DFT results

The (010) surface plane of Sr2AlGeP [P2_1/m, #11] (slab thickness = 4.2 Å) was studied in PBEsol, where its IP equals 2.59 eV.